RbTlIn2Cl4 (rubidium thallium indium chloride) [P2/m], ε_biax = +1.2% in the (010) plane
functional: HSE06
theoretical direct band gap: 2.916 eV

CaNaSCl [R3m]
functional: HSE06
theoretical direct band gap: 4.314 eV

Li2S3Si [Cmc2_1], pressure: 8 GPa
functional: r2SCAN
theoretical direct band gap: 3.736 eV

AlCuSTe [Cc]
functional: HSE06
theoretical direct band gap: 2.489 eV

hexagonal perovskite BaNiO3, ε_biax = +3% in the (0001) plane, all other strains zero
functional: HSE06
theoretical direct band gap: 3.212 eV

Ba2GeO4 [I4/mmm]
functional: WC
theoretical direct band gap: 2.876 eV

trigonal silver dicyanamide (AgC2N3)
functional: LC-ωPBE+SOC
theoretical direct band gap: 9.689 eV

HgZnSe2 (mercury zinc selenide) [R3m]
functional: HSE06
theoretical direct band gap: 0.574 eV